Q: What does LAK on r²SCAN geometries give for an O atom (bonded to 1 Ga and 2 Zn at 1.79 to 1.96 Å) in amorphous In-Ga-Zn-O (In:Ga:Zn = 2:1:3) (defect-free quenched configuration #7) (remark: such values missed their lab check; a learned potential made the glass)?
A: The ¹⁷O C_Q is 4.47 MHz.

Task: estimate the r²SCAN+rVV10 with HSE06 band edges result for a Ge-for-Te substitution in Bi3SbTe6 (space group No. 166) (ordered alloy, 6c site with 3 Bi nearest neighbors at an average distance of 3.07 Å) (remark: a charge may not be stable; spin-orbit coupling matters here, and is left out; this method missed its lab check).
Answer: transition level ε(4+/2-) measured from the VBM 0.16 eV and transition level ε(4+/2-) measured down from the CBM 0.54 eV

Task: estimate the r²SCAN+rVV10//rev-vdW-DF2 result for Rh(hfac)(CO)2 adsorbed on Rh(111) precovered with 7.6 H per nm² (1.57 nm² cell, hfac: hexafluoroacetylacetonate) (remark: the same calculation in rev-vdW-DF2 missed its lab check on clean surfaces; the slab's lower magnetic state isn't used).
Answer: surface binding energy of the adsorbate, Eb (negative if bound) -3.89 eV and adsorption energy difference from the bare surface (positive if weaker) 0.36 eV

Task: estimate the r²SCAN-D4/SMD//B3LYP-D4 with no outer waters result for the aqueous equilibrium [Ru(H2O)6]³⁺ + C6H18N4 ⇌ [Ru(C6H18N4)(H2O)2]³⁺ + 4 H2O (ligand, in any protonation state: triethylenetetramine) (remark: the same calculation in ωB97M-V/SMD missed its lab check; the method's mean absolute error on like measurements is 10.1 log units).
Answer: base-10 logarithm of the binding constant K at 25 °C 55.5

Task: estimate the r2SCAN result for a pair made of a Si-for-Al substitution and the H interstitial in rhombohedral LaAlO3 (space group No. 167) (q = 0) (remark: such values missed their lab check, which had only other elements).
Answer: initial-state chemical shift of the La 3d binding energy with respect to the defect-free host, averaged over 2 atoms located 2.4 Å from the center of the defect -0.46 eV, initial-state Al 2p BE shift vs. pristine bulk (one atom, 2.7 Å from defect center) 0.25 eV, initial-state La 3d BE shift vs. pristine bulk (one atom, 3.3 Å from defect center) -0.40 eV, initial-state Al 2p BE shift vs. pristine bulk (one atom, 4.2 Å from defect center) -0.04 eV and initial-state La 3d BE shift vs. pristine bulk (one atom, 5.1 Å from defect center) -0.43 eV

Task: estimate the r²SCAN+rVV10 result for a surface Si atom (bonded to 3 O, and to O of the adsorbate; 1.4 Å below the adsorbate-free surface's top heavy atom) beside reacted atomic O (turned into HO2 (with OH from the slab, on Si)) on α-quartz SiO2(10-10) surface with vicinal silanols at 7.6 per square nanometre (areal coverage of 0.76 per square nanometer) (remark: other products may be lower).
Answer: d_min(Si–O) 1.61 Å, d_max(Si–O) 1.62 Å and r(Si_surf–O_ads) 1.65 Å

Task: estimate the HSE06 result for a pair made of a N-for-O substitution and the H interstitial in InGaZnO4 (indium gallium zinc oxide) (space group No. 10) (cations ordered, O site, first shell of 2 Ga + 2 Zn with mean distance 2.03 Å, m_tot = 1 μB at q = +1 and 0 μB at q = 0, metastable (not lowest-energy) state at q = +1) (remark: one charge is never the lowest (negative U); the pair isn't bound at some charges; from an extrapolated curve; such values missed their lab check).
Answer: Franck–Condon energy EFC in final charge state +1, from the ground-state geometry of initial charge state 0 0.60 eV and Huang-Rhys parameter for charge state +1, from the relaxed geometry of charge state 0 15

Task: estimate the HSEsol result for C on Al's site next to a vacancy of Al in α-Al2O3 (space group R-3c) (in its lowest form at each charge) (remark: the supercell may bias an open shell's anisotropy; not checked against measurements).
Answer: lowest diagonal component of the elastic dipole tensor in its principal axes, for charge state -1 and a Fermi level at the valence band edge (positive if it swells the crystal) 2.8 eV, middle eigenvalue of the elastic dipole tensor, charge state -1, EF at the valence band maximum (positive for lattice expansion) 7.8 eV and maximum principal elastic dipole, charge -1, EF − E_VBM = 0 (positive for expansion) 12.9 eV

Q: What does HSE06 on r²SCAN geometries give for Cd on Zn's site at the threading mixed (a+c) dislocation in ZnO (space group P63mc) (Burgers vector 1/3⟨11-23⟩, line along [0001], glide plane (1-100), lowest core structure found, one defect per 10.4 Å of line) (remark: the same calculation in r2SCAN missed its lab check in Si; may not be converged with the cell's size)?
A: The binding energy to the dislocation in charge state 0 (positive = attractive) is 0.58 eV.

Q: What does HSE06 ΔSCF on r²SCAN+rVV10 geometries give for an F atom (bonded to Si of the surface; one of 3 alike) of reacted ClF3 (split into Cl (on Si) and 3 × F (on Si)) on Si0.5Ge0.5(100)-(2×1) slab whose dimer atoms each carry one Cl (areal coverage of 0.82 per square nanometer) (remark: one random arrangement of the alloy; other products may be lower)?
A: The EB(F 1s) (adsorbate-free surface E_vac = 0, calibrated to one experimental line) is 691.81 eV.

Task: estimate the optB88-vdW//rev-vdW-DF2 result for dissociation of adsorbed SiH2OC(CF3)(CHC(CF3)(O)) into adsorbed SiHOC(CF3)(CHC(CF3)(O)) and an adsorbed H atom on the (100) surface of Ir (remark: not checked against measurements).
Answer: reaction energy with each species adsorbed separately -1.12 eV

Q: What does HSE06 give for F on N's site with added H near the interface of Si3N4 on the polar faces of GaN (at a depth of 1.2 Å in GaN, measured from interface 1 between its Ga face (0001) and Si3N4) (remark: one site in one model; includes a wider rearrangement of the stack; its rebonding leaves an atom further out short of a bond; not checked against measurements)?
A: The binding energy of H relative to a free H atom (positive if bound), charge state 0 before and after binding is 0.72 eV.

Task: estimate the r2SCAN result for oxygen vacancy in amorphous Ga–Zn–O (Ga:Zn = 1:5) (model 6 (150 atoms/cell)) (remark: a learned potential made the glass; not checked against measurements; the RPA puts such levels lower in energy).
Answer: defect level +2/0 below EC (positive = below the CBM), with each charge state at its minimum-energy site -0.44 eV

Q: What does harmonic transition-state theory on rev-vdW-DF2 give for the reaction Ru(chd)(CO)3* → Ru(cyclo[CH2CHCHCHCHCH])(CO)3* + H* on Ru(10-15) (chd: 1,3-cyclohexadiene) (remark: this method missed its lab check on barriers; the barrier may be far too high, as the path may not begin at the reactant's lowest pose; it probably has a faster way to split)?
A: The log10(kf/s⁻¹) at 200 °C is 1.8, the log10(kf/s⁻¹) at 300 °C is 3.6 and the log10(kf/s⁻¹) at 400 °C is 4.9.

Q: What does r2SCAN give for a F-for-O substitution in hafnon (HfSiO4) (M_tot = 0 μ_B at q = +1, M_tot = 1 μ_B at q = 0) (remark: one charge is never the lowest (negative U); the carrier changes its orbital on the way; one vibration describes it poorly; such barriers missed their lab check, and real ones can be far lower)?
A: The classical barrier for hole capture at charge state 0 (configuration-coordinate diagram) is 1.29 eV.

Task: estimate the LAK on r²SCAN geometries result for a Zn atom (neighbours O at 2.04, 2.06, 2.09, 2.16 and 2.19 Å; nearest metal Ga at 2.93 Å; 5.68 Å from the defect) at an O vacancy holding one H (charge 0; as H on metal; the missing O was bonded to 2 Ga and 1 Zn; nearest metals Ga at 1.8 Å, Ga at 2.0 Å, Zn at 2.4 Å, Ga at 3.6 Å and Ga at 3.6 Å) in a-Ga-Zn-O (cation ratio Ga:Zn = 2:1) (remark: a learned potential made the glass; it may ionize in a larger cell; this form is never the stable one in HSE06).
Answer: s-like net spin within the atom's PAW radius 0.008 electrons, atomic p spin population (PAW sphere) 0.003 electrons and d-orbital spin population in the atom's PAW sphere 0.002 electrons